DFT results

1. K4CrAgAs3 (P21/m): r2SCAN meta-GGA largest atomic moment 3.32 μB, magnetisation 0.00 T, lead of parallel spins over the best other order -149 meV per magnetic atom
2. CoAcO₃ (Pm3̄m): r²SCAN+U largest atomic moment 2.03 μB, magnetisation 0.39 T, size of the spin polarisation at Fermi level 100 %, lead of parallel spins over the best other order 44.4 meV per magnetic atom
3. GaCoPt₂ (P4/mmm): r2SCAN meta-GGA largest atomic moment 2.09 μB, magnetisation 0.00 T, size of the spin polarisation at Fermi level 0.0 %, lead of parallel spins over the best other order -230.7 meV per magnetic atom
4. Cr2MnB3 (Cmcm): DFT (PBE) largest atomic moment 1.66 μB, magnetisation 0.41 T, size of the spin polarisation at Fermi level 11 %, lead of parallel spins over the best other order 3 meV per magnetic atom
5. Mn₄MgO₅ (I4̄m2): DFT (PBE) largest atomic moment 3.67 μB, magnetisation 0.00 T, lead of parallel spins over the best other order -372 meV per magnetic atom
6. CoKF₄ (Cm): r2SCAN meta-GGA largest atomic moment 3.01 μB, magnetisation 0.19 T, lead of parallel spins over the best other order -110 meV per magnetic atom
7. BaFeF4 (Cmc21): r2SCAN meta-GGA largest atomic moment 3.36 μB, magnetisation 0.00 T, lead of parallel spins over the best other order -31 meV per magnetic atom [experiment: ordered moment 4.1 μB (for Fe, 4.2 K)]
8. ULuCl₈ (I4̄): r²SCAN+U (remark: the magnetic order is undecided) largest atomic moment 1.06 μB, magnetisation 0.05 T, lead of parallel spins over the best other order 0.0 meV per magnetic atom
9. Sc₅Fe₃Li₆S₁₄ (P3m1): r2SCAN meta-GGA (remark: the magnetic order is undecided) largest atomic moment 3.61 μB, magnetisation 0.09 T, size of the spin polarisation at Fermi level 51 %, lead of parallel spins over the best other order -41 meV per magnetic atom
10. RbCrSe₂O₈ (P3̄): r2SCAN meta-GGA largest atomic moment 2.41 μB, magnetisation 0.00 T, lead of parallel spins over the best other order -1 meV per magnetic atom
11. MgCu₃Li₂O₆ (P1̄): r2SCAN meta-GGA largest atomic moment 0.57 μB, magnetisation 0.00 T, lead of parallel spins over the best other order -8 meV per magnetic atom
12. Co₂LiO₃ (C2/m): HSE06 hybrid DFT largest atomic moment 2.58 μB, magnetisation 0.00 T, lead of parallel spins over the best other order -20 meV per magnetic atom